First-principles data

With PBEsol, we obtain for a neutral vacancy on the Pd sublattice (14-fold site) in ZnPd₂Zr₃ (space group #99) (supercell size: 24 atoms, reference: pure elements) an E_f of 2.22 eV. With HISS, we obtain for W substituting for Ta (site 3 of 3) in Ta5CN4 (space group P-6m2) (20% W) a density of states within about 0.4 eV of the Fermi energy of 0.184 states/eV per atom. With PET-OMAD-S (machine-learned potential), we obtain for Ga₂Mg₆N (space group #225) a wavenumber of the lowest-lying optical phonon at the Brillouin zone centre (negative if imaginary) of 79.32 cm⁻¹. With HSE06, we obtain for a neutral vacancy on the Ta sublattice (site 2 of 2) in NbTaHfN₃ (space group #156) (supercell size: 48 atoms, reference: pure elements) (remark: doubtful: it includes the strain energy of another functional's geometry) an E_f of 2.38 eV. Calculations on a neutral vacancy on the Sn sublattice in Sn₂Zn₃MgO₈ (space group #12) (28-atom supercell) with optB88-vdW yield a M_tot per cell of 4.001 μB and a max. atomic spin moment ms of 0.635 μB. Calculations on ZnPd₈Mg₂ (space group #123) with r²SCAN yield a lattice parameter a of 3.971 Å and a cell parameter along the c axis of 10.83 Å. Calculations on Lu₁₂AsPS₈ (space group #38) with PET-OMAD-S (machine-learned potential) yield a volume of 19.7 Å³ per atom. Calculations on a neutral vacancy on the H sublattice (site 2 of 2) in HfTeH₂ (space group #160) (supercell size: 64 atoms, reference: pure elements) with r²SCAN yield an E_f of 0.31 eV. Calculations on the CuAsTe₃(1 1 0) surface (space group #36) (film thickness 12.4 Å) with r2SCAN+D4+SOC yield an IP of 4.45 eV. With WC, we obtain for a Re-on-Ta substitution in D022 tantalum trialuminide (1 in every 9 substituted) a density of states within about 0.4 eV of the Fermi energy of 0.256 states/eV per atom. With PBEsol, we obtain for a Cd-on-Al substitution (12-fold site) in Al₅CoY (space group #123) (1 in every 20 substituted) (remark: doubtful: the k-mesh, or the interpolation on it, may be too coarse) a density of states within about 0.4 eV of the Fermi energy of 0.300 states/eV per atom. With BEEF-vdW, we obtain for a Pb-on-Zn substitution in kesterite-type CZTS (1 in every 4 substituted) (remark: doubtful: it includes the strain energy of another functional's geometry) a ΔE_sub of 1.54 eV. Calculations on Al₂Ru₃Ti (space group #123) with PBEsol yield a density of states within about 0.2 eV of the Fermi energy of 0.660 states/eV per atom, a G_VRH of 109.1 GPa, an aggregate Young's modulus Y (VRH) of 281.6 GPa, a C11 of 373.7 GPa, a C12 of 144.7 GPa and a C13 of 152.4 GPa. With BEEF-vdW, we obtain for a Ge-on-Al substitution (site 2 of 2) in Al₃CuTi₄ (space group #123) (1 in every 12 substituted) (remark: doubtful: it includes the strain energy of another functional's geometry) a ΔE_sub of -0.09 eV. With PET-OMat-S (machine-learned potential), we obtain for Ir₈FeMnTa₆ (space group #71) a bulk modulus of 237 GPa. Calculations on the GaAu₅Ba₂(1 0 0) surface (space group #107) (film thickness 9.8 Å) with optB88-vdW (remark: doubtful: it includes the strain energy of another functional's geometry) yield a surface energy γ of 0.81 J m⁻². With HSE06, we obtain for a neutral vacancy on the N sublattice in Mn₆N (space group #12) (28-atom supercell) a density of states within about 0.4 eV of the Fermi energy of 0.763 states/eV per atom. Calculations on the ZrAl₂PbO₆(112̄0) surface (space group #164) (film thickness 3.4 Å) with MACE-MPA-0 (machine-learned potential) yield a surface energy γ of 0.23 J m⁻². Calculations on a neutral Pt-on-La antisite in In₃Pt₂La₃ (space group #189) (24-atom supercell) with WC yield a density of states within about 0.4 eV of the Fermi energy of 0.674 states/eV per atom. With PBEsol+DMFT, we obtain for Tl2MnSnBr6 (space group R-3) a maximum dynamically screened moment of a d shell in the paramagnetic state of 4.824 μB and a largest instantaneous d-electron local moment of 4.842 μB. Calculations on MoCu₂Se₄ (space group #121) with LDA yield a calculated smallest direct gap of 1.064 eV. With N12-SX, we obtain for a Na-on-Sr substitution in SnAl₃Sr₂ (space group #166) (1 in every 8 substituted) a density of states within about 0.4 eV of the Fermi energy of 0.342 states/eV per atom. Calculations on VMo6 (space group R-3m) with PBEsol yield a density of states within about 0.2 eV of the Fermi energy of 0.524 states/eV per atom, a G_VRH of 123.7 GPa, an aggregate Young's modulus Y (VRH) of 322.2 GPa, a C11 of 428.2 GPa, a C12 of 179.8 GPa and a C13 of 203.9 GPa. With r²SCAN, we obtain for a P-on-Sb substitution in SbTe₅ (space group #10) (1 in every 4 substituted) (remark: doubtful: the cells may differ in a second way, such as a distortion that only some of them made, so their differences needn't come from the stated change) a density of states within about 0.4 eV of the Fermi energy of 0.336 states/eV per atom. With PET-MAD-S 1.6 (machine-learned potential), we obtain for TcTl₂FCl₅ (space group #107) a formation enthalpy of -1.21 eV/atom. Calculations on the (001) surface of Ca3TaN3 (space group Cmcm) (5.1 Å film) with HSE06 yield a surface energy γ of 0.72 J m⁻². With r²SCAN, we obtain for the (010) surface of BaRh2Si2 (space group P21/c) (6.6 Å film) a mean distance to the closest neighbouring atom of 2.487 Å, a film thickness t from the outermost nuclear positions of 5.462 Å and a smallest interatomic separation of 2.250 Å. With PBEsol+DMFT, we obtain for the Ga₄Fe₄Y₃(0 0 1) surface (space group #217) (film thickness 3.6 Å) a maximum dynamically screened moment of a d shell in the paramagnetic state of 1.762 μB, a largest instantaneous d-electron local moment of 2.325 μB and a quasiparticle mass enhancement factor m*/mb of 3.819. With LDA, we obtain for a Bi-on-Se substitution in ordered ZnS₀.₇₅Se₀.₂₅ (space group #186) (1 in every 6 substituted) (remark: doubtful: the k-mesh, or the interpolation on it, may be too coarse) a M_tot per cell of 0.000 μB and a max. atomic spin moment ms of 0.000 μB. With r²SCAN, we obtain for a Cl-on-O substitution (site 1 of 2) in RhRb₄O₅ (space group #79) (1 in every 15 substituted) a lattice parameter a of 8.498 Å, a cell parameter along the c axis of 5.758 Å, a mean nearest-neighbor distance dNN of the dopant site of 2.581 Å and a ΔV_atom/V_atom of 5.096 %. Calculations on BaAu2BiSb (space group P4/nmm) with PBEsol yield a volume of 27.1 Å³ per atom. Calculations on W₂Ta (space group #11) with r²SCAN yield a lattice parameter a of 3.204 Å, a b of 4.529 Å, a cell parameter along the c axis of 7.003 Å, a density ρ of 18.42 g/cm3, a mean distance to the closest neighbouring atom of 2.732 Å and a Ta–neighbour distance averaged over the 8 closest atoms of 2.795 Å.